- amorphous indium-zinc oxide (1:3 In:Zn), O atom (bonded to 1 In and 3 Zn; 3.63 Å from the defect) at an O vacancy (charge +2; the missing O was bonded to 1 In and 3 Zn; nearest metals Zn at 2.1 Å, Zn at 2.1 Å, In at 2.5 Å, Zn at 2.8 Å and In at 3.3 Å): DFT (r2SCAN) (remark: such values missed their lab check; a learned potential made the glass) ¹⁷O quadrupolar coupling constant C_Q -2.69 MHz, asymmetry parameter of the nuclear quadrupole interaction 0.48